Calculated properties

Compound, Space group, Functional, K0 [GPa]
orthorhombic SiSn, I2₁2₁2₁, r2SCAN meta-GGA, 64